ErCuAl (P$\bar{6}$2m); LDA+U; theoretical VBM–CBM gap 0.00 eV
LiCaCoH6 (F-43m), (110) surface, 7.1 Å film; DFT-r2SCAN; γ$_{surf}$ 0.65 J m-2
WPt$_{6}$In (P4/mmm), In-site Sn, 1 out of 4; DFT-HSE06; ΔE$_{sub}$ 0.60 eV
Sr2AgGeSi2 (Fmmm), neutral O interstitial, 24-atom cell, from the pure elements; r2SCAN+D3(BJ) (remark: doubtful: it includes the strain energy of another functional's geometry); energy of formation -3.62 eV
B20 NiSi (001) surface (P2$_{1}$3), 8.9-Å-thick slab; DFT-r2SCAN; mean nearest-neighbour distance 2.309 Å; slab thickness between the outermost nuclei 7.626 Å; shortest interatomic distance 2.258 Å
Pd$_{8}$AgZn$_{2}$ (C2/m), neutral Pd vacancy (site 2 of 4), 33-atom supercell, elemental reference states; SOGGA (remark: doubtful: it includes the strain energy of another functional's geometry); energy of formation 1.64 eV
Sn2MgO3 (Pmn21); HSE06+BSE; optical transition energy (median) 3.607 eV
Mg$_{2}$Cd$_{3}$S$_{3}$Te$_{2}$ (11$\bar{2}$0) surface (R3m), 8.5-Å-thick slab; sX-LDA; ionization potential 6.06 eV
NiB (I41/amd), (110) surface, 5.2 Å film; r2SCAN+rVV10; vacuum work function 5.41 eV
La3RhIn4 (Im-3m); HISS; theoretical VBM–CBM gap 0.00 eV
Ti$_{5}$Mo$_{3}$C$_{2}$N$_{2}$ (C2), neutral Ti vacancy (site 1 of 4), 36-atom supercell, elemental reference states; DFT-PBEsol; energy of formation 3.47 eV
SrGa$_{2}$B$_{2}$O$_{7}$ (Cmcm), neutral O vacancy (site 1 of 4), 48-atom supercell, elemental reference states; DFT-PBEsol; energy of formation 5.41 eV